TiN [Fm-3m], in shear on (111) along [1-10], other stresses relaxed by DFT-r2SCAN -> distance between the Ti-N neighbours that the load stretches most (at 17.5% shear strain) 2.285 Å